First-principles data

| crystal | case | method | remark | ¹¹⁵In quadrupolar coupling constant C_Q [MHz] |
|---|---|---|---|---|
| melt-quenched amorphous InGaZnO4 (quench rate 3 K/ps) | In atom (bonded to 5 O; to 6 O without the defect; 2.99 Å from the defect) at an O vacancy (charge +2; the missing O was bonded to 1 In, 1 Ga and 2 Zn; nearest metals Zn at 1.8 Å, Zn at 1.8 Å, Ga at 2.7 Å, In at 3.0 Å and Zn at 3.0 Å) | LAK on r²SCAN geometries | such values missed their lab check, which had only other elements; a learned potential made the glass; includes a lasting rearrangement of the glass | -278 |